First-principles data

Within r²SCAN, the neutral point defect V<sub>Cu</sub> in Ag1 Cu1 In4 (space group I422) (supercell size: 24 atoms) is found to have a N(E) within ~0.4 eV of E<sub>F</sub> of 0.398 states/eV per atom.